formula  system  method  remark  areal density of H(film)–Mo(electrode) contacts [per nm²]  smallest interatomic separation between film-side H and electrode-side Mo [Å]  mean contact distance d(H_film–Mo_electrode) [Å]  areal density of O(film)–Mo(electrode) contacts [per nm²]  smallest interatomic separation between film-side O and electrode-side Mo [Å]  mean contact distance d(O_film–Mo_electrode) [Å]
MFM capacitor at V = 0 (film: Pca21 Hf₀.₅Zr₀.₅O₂ (001), both electrodes: Mo (110))  8 cation planes thick, ordered alloy, bcc Mo strained to fit the film, abrupt single-domain model, polarization counted from cubic fluorite, with 1/2 H added for each outermost cation at its top interface, polarized toward the top interface, at the interface that the polarization points toward  r2SCAN+rVV10  not checked against measurements  6.3  1.78  1.90  8.8  2.06  2.14